Calculated properties

HSE06+D3(BJ) run on W4S6TeSe [Pm] (remark: doubtful: it includes the strain energy of another functional's geometry) finished: energy of mixing ΔE_mix (reference states: W2S3Te and W2S3Se, both in space group R3m) = -2.701 meV per atom
HSE06 run on Mg2CdHgSe4 [Cm] finished: computed electronic band gap = 1.4 eV
r2SCAN+D3(BJ) run on Ga2S2Se [I4_1md], Sn atom occupying a Ga lattice site, 1 in every 12 substituted finished: cell spin magnetic moment = 1 μ_B, maximum atom-resolved spin moment = 0.223 μ_B
r2SCAN run on Cd2Hg2SSe3 [P3m1], (11-20)-oriented surface, 4.3 Å thick film finished: mean nearest-neighbour distance = 2.529 angstrom, slab thickness d between the centres of the outermost atoms = 2.671 angstrom, minimum atomic pair distance r_min = 2.450 angstrom
r2SCAN+D3(BJ) run on VPt3S3Se5 [Cm], freestanding sheet, 2 layers thick (remark: doubtful) finished: IP = 5.5 eV
r2SCAN+D3(BJ) run on NbAsSe5 [P21/m], sheet, 1 layer finished: work function φ = 4.8 eV
BEEF-vdW run on Mg4Ta3MnN8 [R-3m], neutral antisite Mn on the Ta sublattice, 32-atom host supercell, chemical potentials taken from the elemental phases (remark: doubtful: it includes the strain energy of another functional's geometry) finished: E_form = 1.9 eV
r2SCAN run on K2NaNbSe4 [I-42m], (100)-oriented surface, 15.9 Å thick film (remark: doubtful: the cells may differ in a second way, such as a distortion that only some of them made, so their differences needn't come from the stated change) finished: computed electronic band gap = 1.9 eV
SevenNet-l3i5 (machine-learned potential) run on CaLaCuTe3 [Cmcm], neutral antisite Cu on the Te sublattice (6-fold site), 36-atom host supercell, chemical potentials taken from the elemental phases finished: E_form = 2.9 eV
r2SCAN run on In4Ga3AlSb8 [Cm], neutral O interstitial, 32-site supercell finished: max. displacement of host atoms = 0.473 angstrom
HSE06 run on Mn2Co4Ga2C, (101) thin film, about 8 Å thick, orientation given in the ordered crystal's axes, with iron in place of the outermost cobalt finished: computed electronic band gap = 0.0 eV
HSE06 run on BaCa [P4/nmm], (100)-oriented surface, 9.3 Å thick film finished: near-Fermi-level density of states (DOS, window half-width ≈ 0.2 eV) = 1.054 states/eV per atom
LDA run on ZrMnGe2 [P4/nmm], (100)-oriented surface, 11.2 Å thick film finished: near-Fermi-level density of states (DOS, window half-width ≈ 0.2 eV) = 0.707 states/eV per atom, maximum atom-resolved spin moment = 3.701 μ_B
PBEsol run on W2O3I4 [C2/m] (remark: doubtful: it includes the strain energy of another functional's geometry) finished: formation energy = -1.3 eV atom⁻¹
r2SCAN+SOC run on TiCoNi2Al4 [P4/mmm], Hf atom occupying a Ti lattice site, 1 in every 4 substituted finished: ΔE_sub = 0.4 eV
PBEsol run on ScHf5C6 [C2/m] finished: min. optical phonon freq. at Γ (imag. as negative) = 142.0 cm^-1
r2SCAN run on MgPtPd2 [P4/mmm], Cu substituting for Pd, 1 in 16 finished: ΔE_sub = 0.1 eV
BEEF-vdW run on BaAu4As2, (100) thin film, about 12 Å thick, orientation given in the ordered crystal's axes, with copper in place of the outermost gold finished: work function φ = 4.6 eV
LDA run on Zr6PdSe2, (10-10) thin film, roughly 13 angstroms thick, using the ordered phase's crystallographic axes finished: near-Fermi-level density of states (DOS, window half-width ≈ 0.2 eV) = 0.989 states/eV per atom
r2SCAN run on NaNpCO5 [Pmn21], neutral O vacancy (site 1 of 4), 32-atom cell, from the pure elements (remark: doubtful: it includes the strain energy of another functional's geometry) finished: E_form = 4.5 eV
HSE06 run on SrAuIn [Pnma] finished: computed electronic band gap = 0.0 eV
r2SCAN run on Ir2Si [Pnma], (100) surface, 7.9 Å film finished: near-Fermi-level density of states (DOS, window half-width ≈ 0.2 eV) = 0.677 states/eV per atom
r2SCAN run on Y4Ru3Ni, (100) thin film, approximately 7 Å thick, {110} in cubic notation finished: near-Fermi-level density of states (DOS, window half-width ≈ 0.2 eV) = 0.966 states/eV per atom
PBEsol run on Zr3Pt2AuAl3 [P31m], neutral Au-on-Al antisite, 54-atom cell, from the pure elements finished: E_form = 0.3 eV